formula  symmetry  case  theory  result
B7N4As3  I-4m2  -  r2SCAN  volumetric mass density 4.772 g/cm3; average nearest-neighbor distance 1.778 Å; unit cell dimension a 2.933 Å; c-axis lattice parameter 28.84 Å; mean As-site bond distance (CN = 4) 1.948 Å
YTeH  P6$_3$/mmc, hexagonal  -  LDA  calculated minimum direct band gap 1.502 eV
In$_4$NP$_3$  R3m, rhombohedral  (0001)-plane biaxial strain: +3%  r2SCAN  volume per atom 24.1 Å^3/atom
Ga2AlSb3  C222  -  optB86b-vdW  calculated minimum direct band gap 0.321 eV